At the LDA+SOC level, the Sr-Ca-Cu compound SrCa<sub>3</sub>Cu (Pm-3m, cubic) (with the lattice vectors of SrCa<sub>3</sub>Pt) (remark: doubtful) shows a density of states within about 0.2 eV of the Fermi level of 1.150 states/eV per atom. At the LDA (VWN) level, antiperovskite Ni<sub>3</sub>InN shows a density of states within about 0.2 eV of the Fermi level of 0.399 states/eV per atom. According to HISS, Ta<sub>2</sub>WB<sub>6</sub> (tantalum tungsten boride) (R-3m, rhombohedral) has a density of states within about 0.2 eV of the Fermi level of 0.280 states/eV per atom. According to AM05, the W-V compound W<sub>3</sub>V (Cmcm, orthorhombic) (with the lattice vectors of Nb<sub>3</sub>V) has a density of states within about 0.2 eV of the Fermi level of 0.429 states/eV per atom.